{"formula": "amorphous InGaZnO4", "case": "O atom (bonded to 1 Ga and 2 Zn; 3.16 Å from the defect) at interstitial H (charge +1; as a hydroxyl; nearest metals Ga at 2.4 Å, Zn at 2.6 Å, Ga at 2.6 Å, Ga at 3.1 Å and Zn at 3.1 Å)", "xc": "LAK on r2SCAN geometries", "remark": "such values missed their lab check; a learned potential made the glass", "quadrupole coupling C_Q of ¹⁷O [MHz]": 4.23}